LuLaSb2 [P4/mmm, tetragonal]
functional: HSE06
remark: doubtful: it includes the strain energy of another functional's geometry
formation energy from the elements: -1.3 eV/atom

ZnCuPdLa [R3m, rhombohedral]
functional: WC
electronic density of states near the Fermi level (within about 0.2 eV): 0.631 states/eV per atom
Fermi velocity averaged over the Fermi surface: 4.802 10⁵ m/s

BiPbIn [Cm, monoclinic]
functional: PBEsol
electronic density of states near the Fermi level (within about 0.2 eV): 0.509 states/eV per atom

La7O5F11 [C2, monoclinic]
functional: r²SCAN-L
theoretical lowest direct band-gap energy E_dir: 5.060 eV